LuTaO4 in P21 by r2SCAN meta-GGA -> crystal density 10.00 g/cm³, E_hull (compound itself excluded from the hull) 63 meV per atom, cohesive energy 7.36 eV atom⁻¹ [experiment: LuTaO4 (phase not stated): density 9.75 g/cm³]
Cs2MnFe2Se4 in Ibam by r2SCAN meta-GGA -> crystal density 4.90 g/cm³, E_hull (compound itself excluded from the hull) 7 meV per atom, cohesive energy 3.67 eV atom⁻¹
YCoI4F in P-42c by r²SCAN+U -> crystal density 3.93 g/cm³, E_hull (compound itself excluded from the hull) 46 meV per atom
PSI2Br in Pnma by r²SCAN+D4 -> crystal density 3.48 g/cm³, E_hull (compound itself excluded from the hull) 11 meV per atom
Na2CrS2 in Ibam by r2SCAN meta-GGA -> crystal density 2.53 g/cm³, E_hull (compound itself excluded from the hull) 103 meV per atom, cohesive energy 3.39 eV atom⁻¹
LiBaP7 in R3m by r2SCAN meta-GGA -> crystal density 2.44 g/cm³, E_hull (compound itself excluded from the hull) 113 meV per atom, cohesive energy 3.48 eV atom⁻¹
α-EuB3O6 by r2SCAN meta-GGA -> crystal density 4.64 g/cm³, E_hull (compound itself excluded from the hull) 19 meV per atom, cohesive energy 6.57 eV atom⁻¹
PbMn4O5 in R-3m by r²SCAN+U -> crystal density 6.95 g/cm³, E_hull (compound itself excluded from the hull) 107 meV per atom